Simulation summary

Ba3As2O8 (R-3m), substitutional N impurity at the O site (NO), 18h site at (0.16, 0.84, 0.57) by HSE06 → E(+1/0) - E_VBM 1.35 eV, E_CBM - E(+1/0) 4.93 eV, E(0/-1) - E_VBM 2.78 eV, E_CBM - E(0/-1) 3.50 eV
HfZrO4 (Pc), Ta on Hf's site next to a vacancy of Hf, an ordered alloy by HSE06 (remark: the host may rearrange around Ta_Hf–v_Hf(+1); the host may rearrange around Ta_Hf–v_Hf(0)) → E(+1/0) - E_VBM 1.47 eV, E_CBM - E(+1/0) 4.11 eV
BiSiTe3 (R-3), Si vacancy by r2SCAN+rVV10 with HSE06 band edges (remark: further charges may be stable) → E(-3/-4) - E_VBM 1.23 eV, E_CBM - E(-3/-4) 0.01 eV
InGaZnO4 (P2/m), Ga on Zn's site next to W on In's site, an ordered alloy by HSE06 (remark: Ga_Zn–W_In(+4) may not be converged) → E(+4/+3) - E_VBM 1.91 eV, E_CBM - E(+4/+3) 1.07 eV
Zn4P6N12S (I-43m), missing S atom (VS) by HSE06 (remark: further charges may be stable) → E(+2/0) - E_VBM 2.71 eV, E_CBM - E(+2/0) 3.11 eV, E(0/-2) - E_VBM 4.33 eV, E_CBM - E(0/-2) 1.49 eV
HoNaRb2F6 (I4/m), missing F atom (VF), site multiplicity 4, Wyckoff letter e, coordinates 0 0 0.26 by r2SCAN with HSE06 band edges (remark: 4f levels left out) → E(+1/0) - E_VBM 7.03 eV, E_CBM - E(+1/0) 1.86 eV, E(0/-1) - E_VBM 8.52 eV, E_CBM - E(0/-1) 0.37 eV
ZnAlPSe (R3m), P vacancy by HSE06 (remark: further charges may be stable) → E(+3/+1) - E_VBM 0.71 eV, E_CBM - E(+3/+1) 2.21 eV, E(+1/0) - E_VBM 1.55 eV, E_CBM - E(+1/0) 1.36 eV, E(0/-1) - E_VBM 1.62 eV, E_CBM - E(0/-1) 1.29 eV
WMg3N4 (Pmn2_1), substitutional Pr impurity at the Mg site (PrMg), 2a position with (x, y, z) = (0, 0.16, 0) by r2SCAN with HSE06 band edges (remark: 4f levels left out) → E(+1/0) - E_VBM 3.75 eV, E_CBM - E(+1/0) 1.08 eV, E(0/-1) - E_VBM 4.27 eV, E_CBM - E(0/-1) 0.55 eV
BPS4 (I222), substitutional Si impurity at the B site (SiB) by HSE06 → E(+1/0) - E_VBM 2.23 eV, E_CBM - E(+1/0) 0.86 eV, E(0/-1) - E_VBM 2.26 eV, E_CBM - E(0/-1) 0.82 eV
TeSe2 (R-3m), substitutional Nb impurity at the Te site (NbTe) by r2SCAN+rVV10 with HSE06 band edges → E(+1/0) - E_VBM 0.41 eV, E_CBM - E(+1/0) 0.00 eV
ethylene glycol (C2H6O2), substitutional F impurity at the O site (FO), 4a position with (x, y, z) = (0.23, 0.51, 0.65) by HSE06 → E(+1/-1) - E_VBM 3.28 eV, E_CBM - E(+1/-1) 4.15 eV
Li2TaNbO6 (R3), Nb on Ta's site by HSE06 (remark: further charges may be stable) → E(0/-1) - E_VBM 4.63 eV, E_CBM - E(0/-1) 0.52 eV
AgLa3SiS7 (P6_3), interstitial H atom (H_i) by HSE06 → E(+1/-1) - E_VBM 1.65 eV, E_CBM - E(+1/-1) 1.15 eV
Cd2GeSiAs4 (I-4), Tm on Cd's site, site 2c at 0 0.5 0.25 by r2SCAN+rVV10 with HSE06 band edges (remark: 4f levels left out) → E(+1/0) - E_VBM 1.00 eV, E_CBM - E(+1/0) 0.01 eV
monoclinic GaTe (C2/m), Te vacancy, site 4i at 0.34 0 0.32 by DD-RSH-CAM → E(+2/0) - E_VBM 0.13 eV, E_CBM - E(+2/0) 1.75 eV, E(0/-1) - E_VBM 1.04 eV, E_CBM - E(0/-1) 0.85 eV, E(-1/-2) - E_VBM 1.31 eV, E_CBM - E(-1/-2) 0.57 eV
InSiP3 (Pnma), substitutional Se impurity at the P site (SeP), Wyckoff site 4c, atomic coordinates 0.13, 0.25, 0.1 by HSE06 → E(+1/0) - E_VBM 0.49 eV, E_CBM - E(+1/0) 0.01 eV